An oxygen–oxygen defect pair (O_N–O_N) in h-BN in P6₃/mmc, No. 194 (at the measured lattice, charge 0, C1 symmetry, atom: the defect's O with the longer distance to its nearest B, with 2 B as neighbours) was studied in r²SCAN, where its bond angle B-O-B equals 125 degrees.